First-principles data

Within RPBE//rev-vdW-DF2, the reaction Hf(NH2)Cp2Cl2* → Hf(NH2)Cp2Cl* + Cl* on Hf/N-terminated HfN(100) (remark: this method puts whole depositions too far uphill; an adsorbate's ring lies on the surface, and has nearly left its metal) is found to have an energy change of the surface reaction, each species adsorbed on its own of -0.65 eV.